LuTaO4 in P-4m2; mBJ; computed E_gap 3.30 eV
ZnMnSe2 in C2/m; DFT-PBEsol; computed E_gap 0.00 eV